Computed values

| compound | system | functional | remark | result |
|---|---|---|---|---|
| ferroelectric orthorhombic HfO2 | nearest-neighbor Y_Hf–H_i pair, energetically preferred configuration in each charge state | HSE06 hybrid DFT | the supercell may bias an open shell's anisotropy; not checked against measurements | algebraically smallest eigenvalue of Pij, the elastic dipole tensor, in the +1 charge state with EF at the valence-band edge (positive if the crystal expands) 8.5 eV; middle eigenvalue of the elastic dipole tensor, charge state +1, EF at the valence band maximum (positive for lattice expansion) 13.9 eV; maximum eigenvalue of the elastic dipole tensor Pij for q = +1 and EF = E_VBM (positive = expansive) 14.7 eV |
| 4H-SiC | nearest-neighbor Be_Si–Cl_C pair, energetically preferred configuration in each charge state | DD-r²SCAN | not checked against measurements | algebraically smallest eigenvalue of Pij, the elastic dipole tensor, in the -1 charge state with EF at the valence-band edge (positive if the crystal expands) 10.6 eV; middle eigenvalue of the elastic dipole tensor, charge state -1, EF at the valence band maximum (positive for lattice expansion) 14.1 eV; maximum eigenvalue of the elastic dipole tensor Pij for q = -1 and EF = E_VBM (positive = expansive) 16.6 eV |